DFT results

Q: What does PBEsol ΔSCF on r2SCAN geometries give for a pair made of an Y dopant on a Zr site and H in an interstitial position in zircon-type ZrSiO4 (charge 0, atom: Y with 8 O at 2.20 to 2.52 Å, part of the defect) (remark: such values missed their lab check, which had only other elements)?
A: The Y 3d core-level binding energy shift relative to substitutional Y on the Zr site in charge state -1 is 0.46 eV.

Task: estimate the PBEsol ΔSCF on r2SCAN geometries result for a pair made of a F dopant on an O site and an Y dopant on a Hf site in HZO (Pc, no. 7) (polar orthorhombic phase, Hf and Zr in alternate (001) planes, charge 0, on the O site with 2 Hf at 2.04 to 2.13 Å and 1 Zr at 2.17 Å, atom: Y with 1 F at 2.20 Å and 6 O at 2.20 to 2.33 Å, part of the defect) (remark: such values missed their lab check, which had only other elements).
Answer: Y 3d core-level binding energy shift relative to substitutional Y on the Hf site in charge state -1 0.41 eV

Task: estimate the HSE06 ΔSCF on r2SCAN geometries result for a pair made of a C dopant on an O site and an Y dopant on a Zr site in m-zirconium dioxide (charge +3, on the O site with 3 Zr at 2.05 to 2.16 Å, atom: Y with 6 O at 2.12 to 2.30 Å, part of the defect) (remark: such values missed their lab check, which had only other elements).
Answer: Y 3d core-level binding energy shift relative to substitutional Y on the Zr site in charge state -1 1.22 eV